First-principles data

Co2NiAl3 intermetallic (space group P3m1) by PBEsol+SOC -> DOS near E_F (about ±0.2 eV) 0.725 states/eV per atom, maximum local spin moment 1.248 μ_B, magnitude of the largest atomic orbital magnetic moment 0.067 μ_B
SbTeY2(110) surface (space group P4/mmm), 18.3 Å film by r2SCAN (remark: doubtful) -> DOS near E_F (about ±0.2 eV) 0.345 states/eV per atom
Zr4NiCu intermetallic (space group P4/mcc), (101) surface, 4.0 Å film by PBEsol -> DOS near E_F (about ±0.2 eV) 1.330 states/eV per atom
ZrAgZn2 intermetallic (space group Fm-3m), (110) surface, 4.5 Å film by r2SCAN -> DOS near E_F (about ±0.2 eV) 0.606 states/eV per atom